First-principles data

DFT (r2SCAN) run on Al₁₁LaNi (space group C2/m) finished: magnitude of the Ni quadrupole coupling constant = 4.15 MHz, Ni NQR frequency ν_NQR (highest line) = 2.09 MHz
DFT (r2SCAN) run on BiCsLi₆O₆ (space group R-3m) finished: magnitude of the Li quadrupole coupling constant = 0.183 MHz, Li NQR frequency ν_NQR (highest line) = 0.093 MHz, principal component of the electric field gradient at the bismuth site = 10.4 ×10²¹ V/m², Bi quadrupolar asymmetry parameter ηQ = 0.00, magnitude of the Bi quadrupole coupling constant = 107 MHz, Bi NQR frequency ν_NQR (highest line) = 17.8 MHz
r2SCAN+U run on Cr₂O₈TaZr (space group Cmmm) finished: magnitude of the Zr quadrupole coupling constant = 32.3 MHz, Zr NQR frequency ν_NQR (highest line) = 9.68 MHz, principal component of the electric field gradient at the tantalum site = -7.66 ×10²¹ V/m², Ta quadrupolar asymmetry parameter ηQ = 0.30, magnitude of the Ta quadrupole coupling constant = 587 MHz, Ta NQR frequency ν_NQR (highest line) = 125 MHz
r2SCAN+rVV10 run on CsLiCd2Cl6 (space group C2/c) finished: magnitude of the Li quadrupole coupling constant = 0.033 MHz, Li NQR frequency ν_NQR (highest line) = 0.017 MHz, principal component of the electric field gradient at the cadmium site = 9.35 ×10²¹ V/m², Cd quadrupolar asymmetry parameter ηQ = 0.36
DFT (r2SCAN) run on Al₂NiPt (space group P4/mmm) finished: magnitude of the Al quadrupole coupling constant = 1.61 MHz, Al NQR frequency ν_NQR (highest line) = 0.435 MHz
r2SCAN+rVV10 run on InLuMnSe₃ (space group Cmcm) finished: magnitude of the Mn quadrupole coupling constant = 32.3 MHz, Mn NQR frequency ν_NQR (highest line) = 9.68 MHz, principal component of the electric field gradient at the indium site = 1.76 ×10²¹ V/m², In quadrupolar asymmetry parameter ηQ = 0.48, magnitude of the In quadrupole coupling constant = 32.8 MHz, In NQR frequency ν_NQR (highest line) = 5.36 MHz
DFT (r2SCAN) run on CuMnS₂ (space group P-4m2) finished: magnitude of the Mn quadrupole coupling constant = 0.792 MHz, Mn NQR frequency ν_NQR (highest line) = 0.238 MHz, principal component of the electric field gradient at the sulfur site = -0.80 ×10²¹ V/m², S quadrupolar asymmetry parameter ηQ = 0.74, magnitude of the S quadrupole coupling constant = 1.34 MHz, S NQR frequency ν_NQR (highest line) = 0.730 MHz
DFT (r2SCAN) run on Ag₄Ga₃InSr₂ (space group P-4m2) finished: magnitude of the In quadrupole coupling constant = 165 MHz, In NQR frequency ν_NQR (highest line) = 27.4 MHz
r2SCAN+rVV10 run on AuBa₇O₂Sb₂ (space group I4/mmm) finished: magnitude of the O quadrupole coupling constant = 1.64 MHz, O NQR frequency ν_NQR (highest line) = 0.493 MHz
r2SCAN+U run on F₆MnMo (space group P-1) finished: magnitude of the Mo quadrupole coupling constant = 8.52 MHz, Mo NQR frequency ν_NQR (highest line) = 2.56 MHz
DFT (r2SCAN) run on CaNiIrGe2 (space group I-4m2) finished: magnitude of the Ni quadrupole coupling constant = 9.89 MHz, Ni NQR frequency ν_NQR (highest line) = 4.95 MHz, principal component of the electric field gradient at the germanium site = -5.64 ×10²¹ V/m², Ge quadrupolar asymmetry parameter ηQ = 0.67, magnitude of the Ge quadrupole coupling constant = 26.7 MHz, Ge NQR frequency ν_NQR (highest line) = 4.29 MHz
DFT (r2SCAN) run on SrMnCuAs2 (space group I-4m2) finished: magnitude of the Mn quadrupole coupling constant = 14.7 MHz, Mn NQR frequency ν_NQR (highest line) = 4.40 MHz, principal component of the electric field gradient at the copper site = 1.40 ×10²¹ V/m², Cu quadrupolar asymmetry parameter ηQ = 0.00, magnitude of the Cu quadrupole coupling constant = 7.46 MHz, Cu NQR frequency ν_NQR (highest line) = 3.73 MHz
DFT (r2SCAN) run on AlHf₄P (space group I422) finished: magnitude of the Al quadrupole coupling constant = 16.9 MHz, Al NQR frequency ν_NQR (highest line) = 5.07 MHz, principal component of the electric field gradient at the phosphorus site = 2.15 ×10²¹ V/m², P quadrupolar asymmetry parameter ηQ = 0.00
DFT (r2SCAN) run on BaCu₂Se₂ (space group Fddd) finished: magnitude of the Cu quadrupole coupling constant = 10.8 MHz, Cu NQR frequency ν_NQR (highest line) = 5.40 MHz, principal component of the electric field gradient at the selenium site = -11.0 ×10²¹ V/m², Se quadrupolar asymmetry parameter ηQ = 0.25
DFT (r2SCAN) run on O₆RuSr₂Ta (space group C2/m) finished: magnitude of the Ru quadrupole coupling constant = 97.7 MHz, Ru NQR frequency ν_NQR (highest line) = 28.4 MHz, principal component of the electric field gradient at the tantalum site = -1.95 ×10²¹ V/m², Ta quadrupolar asymmetry parameter ηQ = 0.34, magnitude of the Ta quadrupole coupling constant = 149 MHz, Ta NQR frequency ν_NQR (highest line) = 31.6 MHz
DFT (r2SCAN) run on Au₁₅Ba₂Pd₂ (space group R-3m) finished: magnitude of the Pd quadrupole coupling constant = 54.4 MHz, Pd NQR frequency ν_NQR (highest line) = 16.3 MHz
DFT (r2SCAN) run on BiNa₃Sc₂Se₆ (space group C2/m) finished: magnitude of the Sc quadrupole coupling constant = 0.528 MHz, Sc NQR frequency ν_NQR (highest line) = 0.107 MHz
r2SCAN+rVV10 run on CsLaS₂ (space group R-3m) finished: magnitude of the La quadrupole coupling constant = 32.9 MHz, La NQR frequency ν_NQR (highest line) = 7.04 MHz, principal component of the electric field gradient at the sulfur site = 0.26 ×10²¹ V/m², S quadrupolar asymmetry parameter ηQ = 0.00, magnitude of the S quadrupole coupling constant = 0.432 MHz, S NQR frequency ν_NQR (highest line) = 0.216 MHz
DFT (r2SCAN) run on F₈TiZn₂ (space group C2/m) finished: magnitude of the Ti quadrupole coupling constant = 17.7 MHz, Ti NQR frequency ν_NQR (highest line) = 3.80 MHz
DFT (r2SCAN) run on NbPd2Au2 (space group C2/m) finished: magnitude of the Pd quadrupole coupling constant = 68.0 MHz, Pd NQR frequency ν_NQR (highest line) = 20.1 MHz
r2SCAN+rVV10 run on Br₈KScSn₂ (space group P2/m) finished: magnitude of the Sc quadrupole coupling constant = 1.83 MHz, Sc NQR frequency ν_NQR (highest line) = 0.391 MHz, principal component of the electric field gradient at the tin site = -3.63 ×10²¹ V/m², Sn quadrupolar asymmetry parameter ηQ = 0.31
DFT (r2SCAN) run on AuGaN₂V₄ (space group P-6m2) finished: magnitude of the N quadrupole coupling constant = 0.045 MHz, N NQR frequency ν_NQR (highest line) = 0.034 MHz
DFT (r2SCAN) run on CoNbTa (space group Fmmm) finished: magnitude of the Nb quadrupole coupling constant = 52.5 MHz, Nb NQR frequency ν_NQR (highest line) = 8.48 MHz, principal component of the electric field gradient at the cobalt site = 0.81 ×10²¹ V/m², Co quadrupolar asymmetry parameter ηQ = 0.72, magnitude of the Co quadrupole coupling constant = 8.24 MHz, Co NQR frequency ν_NQR (highest line) = 1.67 MHz
DFT (r2SCAN) run on AlBa₂Ga₄Zn₃ (space group P-4m2) finished: magnitude of the Al quadrupole coupling constant = 5.63 MHz, Al NQR frequency ν_NQR (highest line) = 1.69 MHz
DFT (r2SCAN) run on AlBCu₂S₄ (space group I-4) finished: magnitude of the B quadrupole coupling constant = 0.021 MHz, B NQR frequency ν_NQR (highest line) = 0.011 MHz, principal component of the electric field gradient at the sulfur site = 9.27 ×10²¹ V/m², S quadrupolar asymmetry parameter ηQ = 0.51, magnitude of the S quadrupole coupling constant = 15.6 MHz, S NQR frequency ν_NQR (highest line) = 8.10 MHz
r2SCAN+rVV10 run on NH₄VO₂(SO₄)·3H₂O (space group P2₁) finished: magnitude of the V quadrupole coupling constant = 9.28 MHz, V NQR frequency ν_NQR (highest line) = 1.83 MHz, principal component of the electric field gradient at the sulfur site = -3.10 ×10²¹ V/m², S quadrupolar asymmetry parameter ηQ = 0.20, magnitude of the S quadrupole coupling constant = 5.20 MHz, S NQR frequency ν_NQR (highest line) = 2.62 MHz
r2SCAN+rVV10 run on Cu₂Na₂NpTe₄ (space group P-1) finished: magnitude of the Cu quadrupole coupling constant = 8.80 MHz, Cu NQR frequency ν_NQR (highest line) = 4.77 MHz
DFT (r2SCAN) run on Ba₂Ga₄Pt₅ (space group Fmmm) finished: magnitude of the Ga quadrupole coupling constant = 34.8 MHz, Ga NQR frequency ν_NQR (highest line) = 17.9 MHz
r2SCAN+rVV10 run on C₉H₁₂BNO₄ (space group P2₁) finished: magnitude of the N quadrupole coupling constant = 1.18 MHz, N NQR frequency ν_NQR (highest line) = 0.998 MHz
DFT (r2SCAN) run on HfPd₂Pt (space group Cmcm) finished: magnitude of the Pd quadrupole coupling constant = 120 MHz, Pd NQR frequency ν_NQR (highest line) = 35.6 MHz
r2SCAN+rVV10 run on NaAgReCl6 (space group P-31c) finished: magnitude of the Cl quadrupole coupling constant = 31.3 MHz, Cl NQR frequency ν_NQR (highest line) = 16.0 MHz
DFT (r2SCAN) run on C₃Gd₂Re₂ (space group C2/m) finished: magnitude of the Re quadrupole coupling constant = 1795 MHz, Re NQR frequency ν_NQR (highest line) = 532 MHz